Computed values

In3Al3P5As (P1), neutral P vacancy (site 4 of 5), 24-atom cell, from the pure elements / GGA-PBEsol / formation energy 3.01 eV
Mg5Y3 (Cmmm) / r2SCAN+SOC / density of states within about 0.4 eV of the Fermi level 0.765 states/eV per atom
Ta2 Ti1 W8, (001) surface slab, around 14 Å in thickness, indices relative to the ordered structure's axes, outermost W exchanged for Mo / WC / density of states within about 0.2 eV of the Fermi level 0.771 states/eV per atom
orthorhombic Ge3 La3 Pd1 (Imm2), (100) slab, 10.6 Å thick / BEEF-vdW (remark: doubtful: it includes the strain energy of another functional's geometry) / surface energy 0.92 J/m²
V2Cl3Br3 (P-62m) / r2SCAN+D3(BJ) / density of states within about 0.4 eV of the Fermi level 0.501 states/eV per atom / spin polarisation near the Fermi level 99.98 % / largest spin moment on one atom 1.940 μB
monoclinic In2 N7 Sc5 (C2/m), Hf-for-Sc substitution (Hf_Sc) (site 1 of 3), on 1 of 10 sublattice sites / PET-OMat-S (machine-learned potential) / substitution energy 0.11 eV
MgHfCuZn (F-43m), (110) surface, 4.5 Å film / r2SCAN+SOC / work function 3.95 eV
TaNbW2 (P4/mmm), (110) surface, 9.1 Å film / r²SCAN / mean distance to the nearest neighbour 2.739 Å / distance between the film's outermost nuclei 6.829 Å / shortest distance between two atoms 2.726 Å